compound & system & theory & remark & shortest bond length Ir-Ir [Å] & longest bond length Ir-Ir [Å] & bond length Ir-F (to the adsorbate) [Å] \\
\hline
clean Ir(111) & surface Ir atom (bonded to 9 Ir, and to F of the adsorbate; level with the adsorbate-free surface's top heavy atom; one of 2 alike) beside reacted NF3 (split into FN (on Ir) and 2 × F (on Ir)), adsorbate coverage of 0.98 per nm² & r²SCAN+rVV10 & other products may be lower & 2.67 & 2.76 & 1.95 \\